Calculated properties

crystal, space group, method, formation enthalpy [eV atom⁻¹]
cubic LiNbRuSi, F-43m, HSE06, -0.68
cubic TiTaWCo, F-43m, HSE06, 0.00